DFT results

We ran HSE06 ΔSCF on r²SCAN geometries on an O atom (of a hydroxyl; neighbours Zn at 2.00 Å (which has 4 O), In at 2.33 Å (5 O), In at 2.48 Å (4 O); H at 0.971 Å; 0.97 Å from the defect) at interstitial H (charge -1; as a hydroxyl; nearest metals Zn at 2.5 Å, In at 2.8 Å, Ga at 2.9 Å, In at 2.9 Å and Ga at 3.5 Å) in amorphous InGaZnO4 of low density (4.75 g/cm³) (remark: a learned potential made the glass; it may ionize in a larger cell; metals trap two of the electrons, and in HSE06 such forms are almost never as stable as charge +1; includes a lasting rearrangement of the glass; without the cell's charged background, about 0.2 eV higher per unit of positive charge) and found that its O 1s core-level shift (CLS) from the mean O binding energy in the pristine film is 0.75 eV.